With DFT (r2SCAN), we obtain for molybdenum substituting for silicon (Mo_Si) in Si2CN4 [Aea2] a QTAIM charge of the Mo atom with the defect in the +2 charge state of 2.42 e, a QTAIM charge of the Mo atom with the defect in the +1 charge state of 2.22 e, a QTAIM charge of the Mo atom with the defect in the 0 charge state of 2.00 e, a QTAIM charge of the Mo atom with the defect in the -1 charge state of 1.72 e and a QTAIM charge of the Mo atom with the defect in the -3 charge state of 1.62 e.